Calculated properties

| Crystal | Space group | Case | Functional | Result |
|---|---|---|---|---|
| Hf₂CN | P4/mmm | on the lattice of Ti2CN | DFT-PBEsol | calculated band gap Eg 0.00 eV |
| ordered Ba₀.₅Ca₀.₅TiO₃ | Fm-3m | - | MACE-MPA-0 (machine-learned potential) | volume per atom 12.5 Å³ per atom |
| HfZrO4 | Pc | -1% uniaxial strain along [010] | AM05 | calculated band gap Eg 3.94 eV |
| WMo₂VSe₈ (tungsten molybdenum vanadium selenide) | Pm | - | r2SCAN+D3(BJ) | volume per atom 20.3 Å³ per atom |